First-principles data

| Crystal | Space group | Method | Calculated band gap Eg [eV] | measured |
|---|---|---|---|---|
| rock-salt SiC | Fm-3m | DFT (LDA) | 0.00 | SiC (3C): band gap 2.3 eV (indirect; same value listed for 0 K and room temperature) |
| ordered Mg0.5Zn0.5Se | R3m | PBE0@PBE | 3.38 | - |